Simulation summary

formula	case	theory	remark	result
a-C:H with 36 at.% H (modeled as C96H54)	one N2 molecule, at one cell's lowest site, centred 2.67 Å from the nearest atom of the undisturbed glass, closest contact N to H 2.53 Å, at rest	r2SCAN+rVV10	the glass is a bond-switching model; for the intact gas, which may also react with the glass	net molecular charge (Bader) -0.04 e; intramolecular bond length 1.114 angstrom; largest atomic displacement u_max (glass atoms only) 0.03 angstrom; distortion energy of the glass matrix 0.00 eV
organosilicate glass (SiCOH) with CH3/Si = 2/3 (Si27C18O45H54 model)	one NH3 molecule, at one cell's bottleneck, centred 1.89 Å from the nearest atom of the undisturbed glass, closest contact H to H 1.87 Å, at the transition state	r2SCAN+rVV10	the glass is a bond-switching model; a lower path may be missing	net molecular charge (Bader) 0.00 e; maximum intramolecular bond length d_max 1.018 angstrom; largest atomic displacement u_max (glass atoms only) 0.69 angstrom; distortion energy of the glass matrix 0.37 eV
amorphous SiO2	one H2O molecule, at one cell's lowest site, centred 2.82 Å from the nearest atom of the undisturbed glass, closest contact H to O 2.39 Å, at rest	r2SCAN+rVV10	a learned potential made the glass	net molecular charge (Bader) 0.00 e; maximum intramolecular bond length d_max 0.969 angstrom; largest atomic displacement u_max (glass atoms only) 0.31 angstrom; distortion energy of the glass matrix 0.05 eV
amorphous organosilicate dielectric (SiCOH) containing one -CH3 group per silicon atom (simulated as Si22C22O33H66)	one CH4 molecule, at one cell's lowest site, centred 2.1 Å from the nearest atom of the undisturbed glass, closest contact H to H 2.43 Å, at rest	r2SCAN+rVV10	the glass is a bond-switching model	net molecular charge (Bader) 0.00 e; maximum intramolecular bond length d_max 1.093 angstrom; largest atomic displacement u_max (glass atoms only) 0.57 angstrom; distortion energy of the glass matrix 0.06 eV
a-SiO2 with OH:Si = 1:6 (Si36O75H6 cell)	one H2 molecule, at one cell's bottleneck, in a ring of 12 Si and 12 O atoms, centred 2.43 Å from the nearest atom of the undisturbed glass, closest contact H to O 2.40 Å, at the transition state	r2SCAN+rVV10	the glass is a bond-switching model	net molecular charge (Bader) 0.01 e; intramolecular bond length 0.743 angstrom; largest atomic displacement u_max (glass atoms only) 0.14 angstrom; distortion energy of the glass matrix 0.04 eV
H-free amorphous silicon oxycarbide with 9 at.% C (Si42C10O64 model)	one NH3 molecule, at one cell's lowest site, centred 2.29 Å from the nearest atom of the undisturbed glass, closest contact N to Si 1.96 Å, at rest	r2SCAN+rVV10	the glass is a bond-switching model; for the intact gas, which may also react with the glass	net molecular charge (Bader) 0.07 e; maximum intramolecular bond length d_max 1.022 angstrom; largest atomic displacement u_max (glass atoms only) 0.26 angstrom; distortion energy of the glass matrix 0.98 eV
fluorosilicate glass (SiOF) with 7 atomic percent fluorine (model composition Si36F8O68)	one NO molecule, at one cell's bottleneck, centred 2.49 Å from the nearest atom of the undisturbed glass, closest contact N to F 2.58 Å, at the transition state	r2SCAN+rVV10	the glass is a bond-switching model; the search can miss sites where the gas takes an electron or reacts	net molecular charge (Bader) 0.00 e; molecular spin population as a fraction of that of the isolated molecule 0.97; intramolecular bond length 1.166 angstrom; largest atomic displacement u_max (glass atoms only) 0.62 angstrom; distortion energy of the glass matrix 0.10 eV
ZrO2 with an amorphous structure	one N2 molecule, at one cell's bottleneck, in a ring of 5 Zr and 5 O atoms, centred 1.2 Å from the nearest atom of the undisturbed glass, closest contact N to O 2.21 Å, at the transition state	r2SCAN+rVV10	a learned potential made the glass; bonds of the glass change; for the intact gas, which may also react with the glass	net molecular charge (Bader) -0.26 e; intramolecular bond length 1.130 angstrom; largest atomic displacement u_max (glass atoms only) 1.91 angstrom; distortion energy of the glass matrix 2.49 eV
Al3O3N with an amorphous structure	one H2 molecule, at one cell's lowest site, centred 2.11 Å from the nearest atom of the undisturbed glass, closest contact H to Al 2.10 Å, at rest	r2SCAN+rVV10	a learned potential made the glass; for the intact gas, which may also react with the glass	net molecular charge (Bader) -0.03 e; intramolecular bond length 0.749 angstrom; largest atomic displacement u_max (glass atoms only) 0.13 angstrom; distortion energy of the glass matrix 0.09 eV
amorphous SiC:H with a hydrogen content of 42 at.% (simulation cell Si40C44H60)	one CO molecule, at one cell's lowest site, centred 2.43 Å from the nearest atom of the undisturbed glass, closest contact C to H 2.40 Å, at rest	r2SCAN+rVV10	the glass is a bond-switching model; for the intact gas, which may also react with the glass	net molecular charge (Bader) -0.04 e; intramolecular bond length 1.138 angstrom; largest atomic displacement u_max (glass atoms only) 0.11 angstrom; distortion energy of the glass matrix 0.01 eV
amorphous SiOCN with 11 at.% H (Si40O40N18C10H14 model)	one H2O molecule, at one cell's lowest site, centred 1.97 Å from the nearest atom of the undisturbed glass, closest contact H to O 1.88 Å, at rest	r2SCAN+rVV10	the glass is a bond-switching model; for the intact gas, which may also react with the glass	net molecular charge (Bader) -0.02 e; maximum intramolecular bond length d_max 0.976 angstrom; largest atomic displacement u_max (glass atoms only) 0.26 angstrom; distortion energy of the glass matrix 0.09 eV
organosilicate glass (SiCOH) with one methyl group to three Si (modelled as Si30C10O55H30)	one NO molecule, at one cell's bottleneck, centred 2.06 Å from the nearest atom of the undisturbed glass, closest contact N to H 2.42 Å, at the transition state	r2SCAN+rVV10	the glass is a bond-switching model; the search can miss sites where the gas takes an electron or reacts; the gas only turns or shifts at the saddle; the top is approximate, as no saddle converged	net molecular charge (Bader) -0.03 e; molecular spin population as a fraction of that of the isolated molecule 0.97; intramolecular bond length 1.166 angstrom; largest atomic displacement u_max (glass atoms only) 0.86 angstrom; distortion energy of the glass matrix 0.17 eV